Computed values

Task: estimate the HSE06 hybrid DFT result for the (112̄0) surface of Au-Ag-In compound AuAg₃In in R3m, #160 (5.9-Å-thick slab) (remark: doubtful: it includes the strain energy of another functional's geometry).
Answer: E_surf 0.68 J/m^2

Q: What does DFT (PBEsol) give for the (110) surface of Ca-Pt-Zn compound CaPtZn₃ in Cmcm, #63 (10.3-Å-thick slab)?
A: The E_surf is 1.05 J/m^2.

Task: estimate the r2SCAN meta-GGA result for the (100) surface of silver zinc gallium sulfide AgZn₂GaS₄ in I4̄2m, #121 (11.0-Å-thick slab).
Answer: E_surf 0.78 J/m^2

Q: What does CHGNet 0.3.0 (machine-learned potential) give for the (101̄0) surface of Co-Pd compound Co₂Pd in P6̄2m, #189 (7.8-Å-thick slab)?
A: The E_surf is 1.23 J/m^2.

Task: estimate the BEEF-vdW result for the (100) surface of Ag7Cu2 in C2/m (4.3 Å film) (remark: doubtful: it includes the strain energy of another functional's geometry).
Answer: E_surf 0.89 J/m^2

Q: What does vdW-DF-cx give for the (001) surface of indium tantalum oxide InTaO₄ in C2/m, #12 (13.2-Å-thick slab) (remark: doubtful: it includes the strain energy of another functional's geometry)?
A: The E_surf is 1.19 J/m^2.

Task: estimate the HSE06 hybrid DFT result for the (100) surface of Rh-Pd compound Rh₂Pd₁₃ in P1̄, #2 (9.0-Å-thick slab) (remark: doubtful: it includes the strain energy of another functional's geometry).
Answer: E_surf 1.68 J/m^2

Task: estimate the rMS-RPBEl result for the (100) surface of sodium lithium telluride NaLiTe in P4/nmm, #129 (11.2-Å-thick slab) (remark: doubtful: it includes the strain energy of another functional's geometry).
Answer: E_surf 0.35 J/m^2

Q: What does TM give for the (010) surface of titanium tungsten niobium oxide TiW₂NbO₈ in Imm2, #44 (6.9-Å-thick slab) (remark: doubtful: it includes the strain energy of another functional's geometry)?
A: The E_surf is 1.18 J/m^2.

Q: What does r2SCAN meta-GGA give for the (001) surface of TaPt3Ni in C2/c (6.7 Å film)?
A: The E_surf is 2.11 J/m^2.

Task: estimate the r2SCAN meta-GGA result for the (010) surface of MnB4 in Pnnm (8.0 Å film) (remark: doubtful).
Answer: E_surf 4.06 J/m^2

Q: What does DFT (PBEsol) give for the (010) surface of La-Ni-Sn compound La₂NiSn₄ in Amm2, #38 (11.3-Å-thick slab)?
A: The E_surf is 1.18 J/m^2.

Task: estimate the r2SCAN meta-GGA result for the (10-10) surface of Ba2Au6Ge3 in P-62m (20.5 Å film).
Answer: E_surf 0.55 J/m^2

Task: estimate the r2SCAN meta-GGA result for the (101) surface of Ti-Co-Cu compound Ti₄Co₅Cu in P4/mmm, #123 (8.7-Å-thick slab) (remark: doubtful).
Answer: E_surf 2.15 J/m^2

Q: What does DFT (PBEsol) give for the (001) surface of Sr-Ag compound Sr₄Ag in I4/m, #87 (4.0-Å-thick slab)?
A: The E_surf is 0.49 J/m^2.

Task: estimate the vdW-DF-C09 result for the (0001) surface of Ti-Zn compound TiZn₃ in P6₃/mmc, #194 (6.4-Å-thick slab).
Answer: E_surf 2.08 J/m^2

Q: What does HSE06 hybrid DFT give for the (10-11) surface of Mo3N2 in R-3c (6.2 Å film) (remark: doubtful: it includes the strain energy of another functional's geometry)?
A: The E_surf is 2.20 J/m^2.

Q: What does DFT-LDA give for the (112̄0) surface of In4 P3 Sb1 in R3m, #160 (10.7-Å-thick slab) (remark: doubtful: it includes the strain energy of another functional's geometry)?
A: The E_surf is 0.62 J/m^2.

Q: What does HISS give for the (100) surface of Ag2 Ge1 Mg1 Se4 in I4̄, #82 (8.9-Å-thick slab) (remark: doubtful: it includes the strain energy of another functional's geometry)?
A: The E_surf is 0.59 J/m^2.

Task: estimate the TM result for the (110) surface of m-HfO₂ (10.8-Å-thick slab) (remark: doubtful: it includes the strain energy of another functional's geometry).
Answer: E_surf 1.66 J/m^2

Task: estimate the r2SCAN+SOC result for the (101̄0) surface of Ta-Ag-Al compound Ta₂AgAl₃ in P6₃/mmc, #194 (4.5-Å-thick slab) (remark: doubtful: it includes the strain energy of another functional's geometry).
Answer: E_surf 2.23 J/m^2

Q: What does r2SCAN+rVV10 give for the (101̄0) surface of Nb-Ir-Co compound Nb₂IrCo₃ in P6₃/mmc, #194 (12.3-Å-thick slab)?
A: The E_surf is 3.04 J/m^2.

Q: What does vdW-DF give for the (001) surface of orthorhombic CaGeO₃ perovskite (10.5-Å-thick slab) (remark: doubtful: it includes the strain energy of another functional's geometry)?
A: The E_surf is 1.02 J/m^2.

Task: estimate the r2SCAN+D3(BJ) result for the (001) surface of yttrium rhenium silicide YRe₄Si₂ in P4₂/mnm, #136 (10.3-Å-thick slab) (remark: doubtful: it includes the strain energy of another functional's geometry).
Answer: E_surf 3.30 J/m^2

Q: What does DFT-LDA give for the (101̄0) surface of palladium platinum antimonide PdPtSb₂ in P3̄m1, #164 (7.1-Å-thick slab) (remark: doubtful: it includes the strain energy of another functional's geometry)?
A: The E_surf is 0.92 J/m^2.

Q: What does r2SCAN meta-GGA give for the (10-10) surface of Mg2RhAl3 in P63/mmc (4.5 Å film)?
A: The E_surf is 1.09 J/m^2.

Q: What does HISS give for the (010) surface of Ca-Sc-Ni-Al compound CaScNi₂Al₄ in Amm2, #38 (6.0-Å-thick slab) (remark: doubtful: it includes the strain energy of another functional's geometry)?
A: The E_surf is 1.63 J/m^2.

Q: What does r2SCAN+SOC give for the (112̄0) surface of tantalum vanadium carbide Ta₂VC₂ in R3̄m, #166 (4.6-Å-thick slab) (remark: doubtful: it includes the strain energy of another functional's geometry)?
A: The E_surf is 3.53 J/m^2.

Task: estimate the r2SCAN meta-GGA result for the (110) surface of ZrTi4Co in P4/mmm (8.3 Å film) (remark: doubtful).
Answer: E_surf 1.82 J/m^2

Q: What does r2SCAN+SOC give for the (100) surface of potassium indium telluride KInTe₂ in I4/mcm, #140 (12.8-Å-thick slab)?
A: The E_surf is 0.19 J/m^2.

Q: What does PET-OMAD-S (machine-learned potential) give for the (100) surface of Ta-W-Mo compound Ta₃WMo₂ in Cmmm, #65 (4.6-Å-thick slab)?
A: The E_surf is 2.75 J/m^2.

Task: estimate the r2SCAN meta-GGA result for the (100) surface of Ga2AsSb in Pmn21 (8.3 Å film).
Answer: E_surf 0.58 J/m^2